Computed values

Crystal	System	Theory	Remark	Core-level O 1s binding energy (from the vacuum level of the adsorbate-free surface, calibrated to one measured line) [eV]	Core-level O 1s binding-energy shift (relative to the substrate's own line) [eV]
OH-terminated m-HfO₂(-111) (terminal OH: 2.3 nm⁻², bridging OH: 2.3 nm⁻²)	surface O atom (bonded to 2 H and Hf; donating 2 H bonds to I; 0.1 Å above the adsorbate-free surface's top heavy atom) beside reacted SiI4 (split into I3Si (on Hf and O) and I (on Hf)), surface coverage 0.76 nm⁻²	HSE06 ΔSCF on r2SCAN+rVV10 geometries	its lab check passed, but had no case like this; other products may be lower	538.44	3.24
amorphous SiO₂ with surface densities of 2.1 OSi(CH3)3 and 2.1 OH per nm²	O atom (in O2; bonded to O, and to C of the surface) of reacted O2 (turned into CH3O2 (with CH3 from the slab, on Si)), surface coverage 0.69 nm⁻²	PBEsol ΔSCF on r2SCAN+rVV10 geometries	its lab check passed, but had no case like this; one small patch, and a learned potential made the glass; the surface is metastable, as it has a lower form; other products may be lower; less sure, as electrons probably drifted into a level that the hole pulls down	538.56	1.02
hydroxylated (0001) surface of wurtzite ZnO with 5.6 bridging OH groups per nm²	surface O atom (bonded to H and Zn, and to Ga of the adsorbate; 0.5 Å above the adsorbate-free surface's top heavy atom) beside the adsorbed product of the step O-GaMe2* + H2O → O-GaMe(OH)* + CH4 (earlier: GaMe3 binds at O-H and loses Me as CH4), surface coverage 0.92 nm⁻²	PBEsol ΔSCF on r2SCAN+rVV10 geometries	its lab check passed, but had no case like this; the slab has an unscreened polarization field; the slab's own field lowers the top's lines by roughly 0.2 eV against the substrate's; the product may have lower forms	534.92	1.40
clean m-ZrO₂(-111)	surface O atom (bonded to 3 Zr, and to Ti of the adsorbate; 0.4 Å below the adsorbate-free surface's top heavy atom) beside intact adsorbed Ti(NMe2)4, surface coverage 0.75 nm⁻²	PBEsol ΔSCF on r2SCAN+rVV10 geometries	its lab check passed, but had no case like this	535.07	-0.27